First-principles data

With HSE, we obtain for Mg3InAlO6 in R3m a computed width of the largest electronic gap close to E_F of 4.304 eV and a computed HOMO-LUMO gap of 4.304 eV.
With SOGGA11-X, we obtain for N substituting for O (site 6 of 8) in HfTi2GeO8 in Pmm2 (1 in 32) a computed width of the largest electronic gap close to E_F of 5.330 eV, a computed HOMO-LUMO gap of 5.330 eV, a total magnetization of the cell of 1 μB and a largest local magnetic moment (spin contribution) of 0.609 μB.